Calculated properties

[DFT-r2SCAN] MgCdSnO4 (space group Imma): elastic constant C44 = 77.6 GPa, elastic constant C55 = 64.9 GPa, elastic constant C66 = 31.2 GPa
[DFT-r2SCAN] PrP2 (space group P21/c): elastic constant C46 = -2.1 GPa
[DFT-r2SCAN] Ag4Zn5 (space group I4/mmm): elastic constant C11 = 168 GPa, elastic constant C12 = 55.1 GPa, elastic constant C13 = 92.4 GPa, elastic constant C33 = 125 GPa, elastic constant C44 = 49.0 GPa, elastic constant C66 = 4.2 GPa
[DFT-r2SCAN] Pb(N3)Cl (space group P21/m): elastic constant C11 = 94.3 GPa, elastic constant C12 = 33.7 GPa, elastic constant C13 = 27.0 GPa, elastic constant C22 = 66.5 GPa, elastic constant C23 = 40.2 GPa, elastic constant C33 = 59.2 GPa
[DFT-r2SCAN] CuTiF6 (space group P-1): elastic constant C24 = -10.3 GPa, elastic constant C25 = 5.1 GPa, elastic constant C26 = -4.1 GPa, elastic constant C34 = 14.9 GPa, elastic constant C35 = -5.1 GPa, elastic constant C36 = -4.4 GPa
[DFT-r2SCAN] Zr3AsN (space group Cmcm): elastic constant C11 = 284 GPa, elastic constant C12 = 118 GPa, elastic constant C13 = 115 GPa, elastic constant C22 = 227 GPa, elastic constant C23 = 118 GPa, elastic constant C33 = 330 GPa
[DFT-r2SCAN] Ag2Au2Bi (space group C2/m): elastic constant C46 = -5.9 GPa
[DFT-r2SCAN] Ca3Zn2Ge4 (space group C2/m): elastic constant C11 = 92.1 GPa, elastic constant C12 = 47.8 GPa, elastic constant C13 = 28.2 GPa, elastic constant C22 = 130 GPa, elastic constant C23 = 19.3 GPa, elastic constant C33 = 125 GPa